First-principles data

According to r2SCAN meta-GGA, the Zn₆Nb₂Ti (101̄0) surface (space group P6/mmm) (d_slab = 12.6 Å) has a specific surface energy of 1.83 J m⁻².
At the r2SCAN meta-GGA level, the VZn₂AcN₄ (100) surface (space group I4̄2m) (d_slab = 10.7 Å) shows a CBM depth below vacuum of 4.11 eV.
According to r2SCAN meta-GGA, an indium dopant on a zinc site (InZn) (site 1 of 2) in GaZn₂Ag (space group R3m) (5.56% In-doped) has an electronic DOS in a window of about ±0.4 eV centered on the Fermi energy of 0.266 states/eV per atom.
According to r2SCAN meta-GGA, the cubic FeNaCs₂Cl₆ (110) surface (d_slab = 10.9 Å) has a CBM depth below vacuum of 5.57 eV.
According to PBEsol+DMFT, CoRu₃Sc₂ (space group R3̄m) has a maximum dynamically screened moment of a d shell in the paramagnetic state of 0.391 Bohr magnetons and a maximum equal-time d-shell moment of 1.534 Bohr magnetons.
At the r2SCAN meta-GGA level, the NiAs-type CoSb (112̄0) surface (d_slab = 9.6 Å) shows an electronic DOS in a window of about ±0.4 eV centered on the Fermi energy of 1.009 states/eV per atom.
According to r2SCAN meta-GGA, the Cu₅CoTi₆ (010) surface (space group Cmm2) (d_slab = 19.4 Å) has a mean NN distance of 2.488 Å, a film thickness measured between the outermost atomic centers of 17.30 Å and a shortest interatomic distance of 2.228 Å.
At the DFT (PBEsol) level, the Cu₃Au (100) surface (space group I4/mmm) (d_slab = 3.7 Å) (remark: doubtful) shows a WF of 4.97 eV.
At the DFT (PBEsol) level, Sn₃PbTe₂Se₂ (space group Cmmm) (remark: doubtful: the cell and its end members may not have kept one structure) shows an alloy formation enthalpy from the Cmmm parent compounds PbSn₃Te₄ and PbSn₃Se₄ of 40.12 meV atom⁻¹.
According to HSE06 hybrid DFT, a copper dopant on a germanium site (CuGe) (5-fold site) in CaGe₂O₅ (space group Pbam) (1-in-8 replacement) has a calculated max. energy gap near EF of 2.007 eV, a calculated ε(lowest unoccupied) − ε(highest occupied) of 2.007 eV, a net spin magnetic moment per cell of 1 Bohr magnetons and a max. atomic spin moment ms of 0.755 Bohr magnetons.
According to DFT (PBEsol), Co substituting for Fe in Fe2TiO5 (space group C2/c) (1 in 8) has a substitutional energy of 1.21 eV.
According to PET-OMat-S (machine-learned potential), the SnZnY₂ (010) surface (space group P2₁/m) (d_slab = 6.3 Å) has a specific surface energy of 0.99 J m⁻².